{"formula": "rutile tin dioxide", "sg": "P4₂/mnm", "case": "Ta–Ga defect pair (Ta_Sn–Ga_Sn), charge +1, spin 1/2, about Cs symmetry, nucleus: Sn with 6 O at 2.00 to 2.19 Å, 2.19 Å from the atom with the most spin", "xc": "DD-PBE0 on HSE06 geometries", "remark": "the isotropic part lacks core polarization", "Fermi contact term of the ¹¹⁹Sn hyperfine interaction [MHz]": 106, "axial component b of the tin-119 hyperfine tensor (A∥ = A_iso + 2b) [MHz]": 4.75}